Simulation summary

Crystal	Space group	Case	Method	Result
MgCu$_{2}$SiSeTe$_{3}$	Cm, #8	-	HISS	lowest ω$_{opt}$(Γ) (< 0 if imaginary) 55.72 cm⁻¹
V$_{3}$CrB$_{2}$	Fmm2, #42	-	r²SCAN	average nearest-neighbor distance around V (CN = 15) 2.587 Å
HfRhPdZn	I-4m2, #119	on the lattice of HfRhNiZn	r²SCAN	electronic density of states near the Fermi level (within about 0.2 eV) 0.274 states/eV per atom; mean carrier speed at the Fermi energy 7.143 10⁵ m/s; direction-averaged Drude plasma frequency 5.198 eV; in-plane Drude plasma frequency 2.885 eV; Drude plasma energy ħω_p along the c axis 8.025 eV; ρ$_{0λ}$ averaged over transport directions 13.74 10⁻¹⁶ Ω m²
Al$_{4}$NP$_{2}$As	Pm, #6	-	r²SCAN+rVV10	atomic volume 17.9 Å³/atom
CaLa$_{2}$SnN	P4/mmm, #123	-	r²SCAN	lowest ω$_{opt}$(Γ) (< 0 if imaginary) 85.54 cm⁻¹
TaNbCrRu	P4mm, #99	-	MACE-MPA-0 (machine-learned potential)	atomic volume 15.4 Å³/atom
ordered Mg$_{0.75}$Zn$_{0.25}$Te	P-43m, #215	-	PBEsol	theoretical energy band gap 1.84 eV
Zr$_{3}$ScIn$_{2}$Al$_{2}$	I4mm, #107	-	PET-MAD-S 1.6 (machine-learned potential)	isotropic shear modulus μ (Hill approximation) 49.98 GPa; isotropic Young's modulus in the Voigt–Reuss–Hill (VRH) scheme 125.8 GPa; max. Γ phonon freq. (computed cell) 305.5 cm⁻¹; mixing enthalpy with respect to P4/mmm Zr$_{2}$InAl and P4/mmm Sc$_{2}$InAl 7.707 meV/atom; ν$_{H}$ 0.259; isotropic aggregate V$_{P}$ 5.026 km/s